Al2AsSb [R3m] / GGA-PBEsol / computed energy band gap 0.59 eV
Cs2ZnSnTe4 [I-42m] / PET-OMat-S (machine-learned potential) / G_VRH 7.68 GPa / Young's modulus (Voigt–Reuss–Hill average) 19.38 GPa / C11 23.10 GPa / C12 8.79 GPa / C13 4.13 GPa / C33 44.47 GPa